Crystal & Case & Functional & Remark & Isotropic Zr-91 hyperfine coupling constant of the atom with the largest spin density, charge state +1 [MHz] \\
\hline
an O vacancy near the interface of orthorhombic Hf0.5Zr0.5O2(100) on amorphous SiO2 & 0.3 Å into the orthorhombic Hf0.5Zr0.5O2 from interface 2, at a site bonded to 1 Hf + 1 Si + 1 Zr & HSE06 hybrid DFT & one site in one model; the defect moves or rebonds away from this site; this method missed its lab check & -36.8 \\